With harmonic transition-state theory on optB88-vdW//rev-vdW-DF2, we obtain for the reaction Mo((CH3)3CN)2(N(CH3)2)2* → Mo((CH3)3CN)2(CH3NCH2)(N(CH3)2)* + H* on Mo(110) precovered with 24.0 B per nm² (1.75 nm² cell) (remark: the same calculation in rev-vdW-DF2 missed its lab check on clean surfaces' barriers; the search may have missed a lower arrangement of the layer; the products may have a lower form, or attract) a 300 °C reverse rate constant per site at unit coverages, log10(k/s⁻¹) of 6.0. Calculations on the band of the wag of CH2 bonded to two C (2 modes per cell) at the reacting site after the step Ru(EtCp)2 → C14H17Ru* + H* (Ru(EtCp)2 dissociates at a C-H bond of an ethyl's CH3) on (2×2)-O/Ir(111), 0.25 ML in fcc hollow sites (cell area 1.0 nm²) with GGA-PBEsol (remark: such values missed their lab check in r2SCAN+rVV10; the product may have lower forms) yield a mean harmonic wavenumber weighted by IR intensity of 1265 1/cm. Calculations on gaseous SF2Cl (name: chlorodifluorosulfur) with binary-encounter-Bethe (BEB) theory on G0W0 levels//ωB97X-D3(BJ) (remark: not checked against measurements) yield an electron kinetic energy at the ionisation cross-section peak (E<sub>peak</sub>) of 86 eV. With RPBE//rev-vdW-DF2, we obtain for SiHCl<sub>3</sub> adsorbed on the Ru/Si-terminated (110) facet of RuSi with CsCl-type structure at an F precoverage of 12.3 per nm² (surface cell area 0.97 nm²) (remark: the same calculation in rev-vdW-DF2 missed its lab check on clean surfaces; the surface itself rearranges; the layer rearranges into a lower form than its reference; may include a further rebuilding of the surface) an adsorption energy, with more negative values meaning stronger binding of 0.23 eV. With harmonic transition-state theory on r2SCAN+rVV10//rev-vdW-DF2, we obtain for the reaction PH* → H* + P* on Cu(111) (remark: the same calculation in rev-vdW-DF2 missed its lab check on barriers) a log10 of the forward rate constant in s⁻¹ at 200 °C of 8.6, a log10 of the forward rate constant in s⁻¹ at 300 °C of 9.4, a log10 of the forward rate constant in s⁻¹ at 400 °C of 9.9 and a 300 °C reverse rate constant per site at unit coverages, log10(k/s⁻¹) of 8.5. Calculations on the aqueous [Cu(C<sub>6</sub>H<sub>8</sub>N<sub>3</sub>O<sub>2</sub>)(H<sub>2</sub>O)] complex (distorted trigonal planar, singlet, ligand bound by 1 amine N and 1 ring N, protonated at ring N; ligand, in any protonation state: L-histidinate) with ωB97M-V/SMD//B3LYP-D4 with no outer waters yield an orbital energy of the HOMO of -8.169 eV, a LUMO energy (may be a diffuse state) of 0.630 eV, a ΔE<sub>solv</sub> (continuum model) of -227.6 kJ mol⁻¹ and a molecular electric dipole moment of 24.88 D. With RPBE on rescaled r2SCAN geometries, we obtain for oxygen trapped by the silicon vacancy in NbSi<sub>2</sub> (niobium disilicide) [P6<sub>2</sub>22] (1 Si in the O coordination shell, counting Si vacancy formation relative to pure Si, O supplied by H<sub>2</sub>O with loss of H<sub>2</sub>) (remark: not checked against measurements) a heat of solution without zero-point correction of 3.17 eV and a ΔE<sub>sol</sub> (with r2SCAN ZPE correction) of 2.95 eV. With ωB97M-V//ωB97X-D3(BJ), we obtain for the gas-phase protolysis ZrClI3 + HI → ZrI4 + HCl (remark: this method missed its lab check on activation energies) an activation enthalpy ΔH‡ at 298 K for the singlet pathway from isolated reactants of 42.7 kJ mol⁻¹. With transition-state theory with Eckart tunneling on PBE0-D3(BJ)//ωB97X-D3(BJ), we obtain for the gas-phase silylation MoHCp(CO)3 + Si2H6 → Mo(SiH3)Cp(CO)3 + SiH4 (remark: not checked against measurements) a decadic logarithm of the reaction rate constant in cm³ per molecule per second at 100 °C in the high-pressure limit of -51.1, a decadic logarithm of the reaction rate constant in cm³ per molecule per second at 200 °C in the high-pressure limit of -43.5, a decadic logarithm of the reaction rate constant in cm³ per molecule per second at 300 °C in the high-pressure limit of -38.5 and a decadic logarithm of the reaction rate constant in cm³ per molecule per second at 400 °C in the high-pressure limit of -34.9. Calculations on amorphous gallium zinc oxide (1:2 Ga:Zn) with one O replaced by F (O site originally coordinated by four Zn atoms at 1.96, 1.97, 1.99 and 2.00 Å) with HSE (remark: a learned potential made the glass; not checked against measurements; one site in one model) yield a Fermi level, counted upwards from the conduction band minimum, at which the ion takes two electrons and parts into a neutral O vacancy and a distant ion (charge +1) of 0.26 eV. Calculations on gaseous AlCpH (name: (cyclopentadienyl)hydridoaluminium) with binary-encounter-Bethe (BEB) theory on G0W0 levels//ωB97X-D3(BJ) (remark: not checked against measurements) yield an electron collisional ionisation rate coefficient in a Maxwellian plasma with kT_e = 2 eV of 1.3e-15 m³/s, an electron collisional ionisation rate coefficient in a Maxwellian plasma with kT_e = 3 eV of 6.8e-15 m³/s, an electron collisional ionisation rate coefficient in a Maxwellian plasma with kT_e = 5 eV of 3.2e-14 m³/s and an electron collisional ionisation rate coefficient in a Maxwellian plasma with kT_e = 10 eV of 1.3e-13 m³/s. With HSE06 at r2SCAN's lattice, we obtain for In<sub>Si</sub>–Li<sub>i</sub> in diamond cubic silicon [Fd-3m] (charge 0, C3v symmetry, atom: the defect's Li, with 9 Si and 1 In as neighbours) an ω<sub>E</sub> (stiffest axis, all other atoms clamped, 64-site cell, 1 k-point) of 414 1/cm. With r²SCAN, we obtain for an O atom (bonded to 4 In at 2.11 to 2.18 Å) in am-In<sub>2</sub>O<sub>3</sub> (pristine, quenched model 5) (remark: such values missed their lab check; a learned potential made the glass) a ¹⁷O quadrupole coupling C_Q (eQV_zz/h) of -1.13 MHz and an electric-field-gradient (EFG) asymmetry η of 0.69. Calculations on an In atom (bonded to 6 O at 2.16 to 2.31 Å) in amorphous In-Ga-O with In:Ga = 2:1 (pristine, quenched model 8) with r²SCAN (remark: such values missed their lab check, which had only other elements; a learned potential made the glass) yield a ¹¹⁵In NQCC (C_Q) of 215 MHz and an electric-field-gradient (EFG) asymmetry η of 0.21. Calculations on Pt<sub>i</sub> in cubic boron arsenide with HSE (remark: a lower state may be missing; this method missed its lab check on levels) yield a ZPL (e⁻ capture at q = +1) of 1.59 eV. With harmonic transition-state theory on r2SCAN+rVV10//rev-vdW-DF2, we obtain for SiCH3* + H* → CH4* + Si* on Pt(111) (remark: the same calculation in rev-vdW-DF2 missed its lab check on barriers) a common logarithm of the rate constant of the forward reaction in s⁻¹ per site, at 200 °C and unit coverages of -11.7, a common logarithm of the rate constant of the forward reaction in s⁻¹ per site, at 300 °C and unit coverages of -7.4, a common logarithm of the rate constant of the forward reaction in s⁻¹ per site, at 400 °C and unit coverages of -4.4 and a 300 °C reverse rate constant per site at unit coverages, log10(k/s⁻¹) of 0.4.